First-principles data

With rev-vdW-DF2, we obtain for W((CH3)3CN)2(N(CH3)2)2 adsorbed on W(110) a shortest W_ads–W_surf distance of 2.67 Å, a shortest adsorbate-to-substrate N–W bond distance of 1.98 Å, a longest carbon-carbon bond length in the adsorbate of 1.54 Å, a longest W-N bond length in the adsorbate of 2.47 Å and a longest C-N bond length in the adsorbate of 1.49 Å.